{"compound": "Cl at the (10-12)[1-210] symmetric tilt grain boundary in hcp Ru", "system": "substituting for Ru 1.9 Å from the boundary plane, one solute atom per 0.69 nm²", "method": "DFT-r2SCAN", "remark": "this method missed its lab check", "energy change on moving the solute from a substitutional site in bulk Ru to the segregation site [eV]": -0.64}